ionizing electron–PCl$_2$(NiPr$_2$) collision in the gas phase that yields the PCl$_2$ cation, a neutral NiPr$_2$ fragment and 2 free electrons by ωB97M-V//ωB97X-D3(BJ) (remark: not checked against measurements) => reaction threshold energy from thermochemistry at 0 K 11.64 eV
gas-phase ion-pair formation e⁻ + MgCp(iPr) → MgCp⁻ + iPr⁺ + e⁻ by CCSD(T)//ωB97X-D3(BJ) (remark: not checked against measurements) => reaction threshold energy from thermochemistry at 0 K 8.74 eV
electron-attachment-induced CO loss from gas-phase Cr(CO)$_5$(PF$_3$) giving Cr(CO)$_4$(PF$_3$)⁻ by B2GP-PLYP-D3(BJ)//ωB97X-D3(BJ) (remark: not checked against measurements; spin-contaminated) => reaction threshold energy from thermochemistry at 0 K -0.24 eV
gas-phase dissociative ionization e⁻ + Nb(iPr)Cl4 → Nb(iPr)Cl3 + Cl⁺ + 2 e⁻ by B2GP-PLYP-D3(BJ)//ωB97X-D3(BJ) (remark: not checked against measurements) => reaction threshold energy from thermochemistry at 0 K 16.15 eV
the gas-phase dissociative electron attachment e⁻ + NbHEt4 → NbEt4 + H⁻ by PBE0-D3(BJ)//ωB97X-D3(BJ) (remark: not checked against measurements) => reaction threshold energy from thermochemistry at 0 K 1.65 eV
gas-phase dissociative electron attachment e⁻ + La(OH)(OEt)2 → La(OH)(OEt)⁻ + OEt by PBE0-D3(BJ)//ωB97X-D3(BJ) (remark: not checked against measurements; a structure keeps a stray imaginary mode) => reaction threshold energy from thermochemistry at 0 K 3.86 eV
gas-phase dissociative electron attachment e⁻ + ScH(NMe2)2 → Sc(NMe2)2⁻ + H by CCSD(T)//ωB97X-D3(BJ) (remark: not checked against measurements) => reaction threshold energy from thermochemistry at 0 K 2.41 eV
gas-phase dissociative electron attachment e⁻ + AlCl2(OtBu) → AlCl(OtBu)⁻ + Cl by CCSD(T)//ωB97X-D3(BJ) (remark: not checked against measurements) => reaction threshold energy from thermochemistry at 0 K 3.08 eV
the gas-phase dissociative ionization e⁻ + ZrCl3(NMe2) → ZrCl3 + NMe2⁺ (rearranged) + 2 e⁻ by B2GP-PLYP-D3(BJ)//ωB97X-D3(BJ) (remark: not checked against measurements) => reaction threshold energy from thermochemistry at 0 K 9.73 eV
gas-phase ion-pair formation e⁻ + PMe2(tBu) → PMe2⁻ + tBu⁺ + e⁻ by ωB97M-V//ωB97X-D3(BJ) (remark: not checked against measurements) => reaction threshold energy from thermochemistry at 0 K 8.83 eV
the gas-phase ion-pair formation e⁻ + SiH(NMe2)3 → SiH(NMe2)2⁻ + NMe2⁺ (rearranged) + e⁻ by CCSD(T)//ωB97X-D3(BJ) (remark: not checked against measurements) => reaction threshold energy from thermochemistry at 0 K 8.87 eV
gas-phase dissociative ionization e⁻ + ScCp2Br → ScCp2⁺ + Br + 2 e⁻ by B2GP-PLYP-D3(BJ)//ωB97X-D3(BJ) (remark: not checked against measurements) => reaction threshold energy from thermochemistry at 0 K 9.60 eV